First-principles data

crystal & case & functional & remark & ground-state intrinsic atomic orbital (IAO) charge on the germanium atom [e] \\
\hline
GeO2 on Ge(001) & Ge atom (bonded to 2 O at 1.75 to 2.04 Å and 2 Ge at 2.43 to 2.45 Å; 2.5 Å from the defect's centre; 1.0 Å into the Ge from the interface) at interstitial H (charge +1; 0.1 Å into the amorphous GeO2 from the interface) in a stack & HSE06 & one small model of the interface & 0.84 \\
Si0.5Ge0.5 biaxially strained to match the underlying Si(001) substrate & Ge atom (bonded to 3 Si at 2.42 to 2.49 Å; 2.0 Å from the defect's centre; 0.8 Å into the Si0.5Ge0.5 from the interface) at a Si vacancy (charge -1; spin moment 1 μB; 2.1 Å into the Si0.5Ge0.5 from the interface) in a stack & HSE06 & one small model of the interface & -0.23 \\